First-principles data

We ran PBE on TiNb3Ru4 (Cmmm) (+2% uniaxial strain along [100]) and found that its average volume per atom is 15.7 Å^3/atom.